Computed values

1. trigonal Y2CN2O2 (P-3m1, no. 164), using the Lu2CN2O2 cell parameters: PBEsol theoretical energy band gap 4.0 eV
2. PtPdSe4 (C2/m), -1.5% biaxial strain in the (100) plane: vdW-DF-cx theoretical energy band gap 0.0 eV
3. trigonal Ga4Al4TeSe7 (P3m1, no. 156): DD-RSH-CAM+SOC theoretical energy band gap 1.3 eV
4. orthorhombic intermetallic Ti2AgAl3 (Cmmm, no. 65): PBEsol+DMFT theoretical energy band gap 0.0 eV
5. cubic intermetallic VFe3 (Pm-3m, no. 221): r2SCAN-L (remark: doubtful) theoretical energy band gap 0.0 eV
6. trigonal CaAg2Te2 (calcium silver telluride) (P-3m1, no. 164): r2SCANh theoretical energy band gap 2.0 eV
7. monoclinic In3GaAs2NSb (Cm, no. 8): rVV10 theoretical energy band gap 0.0 eV
8. Sc3Al2AgSe8 (R3m): LDA theoretical energy band gap 0.2 eV